Computed values

| Compound | Space group | Case | Theory | Strain energy [meV/atom] | Uniaxial stress σ (positive in tension) [GPa] |
|---|---|---|---|---|---|
| K2S2O4ClF | Pm, #6 | uniaxial [100] strain of -3%, laterally clamped | SevenNet-l3i5 (machine-learned potential) | 1.249 | -0.631 |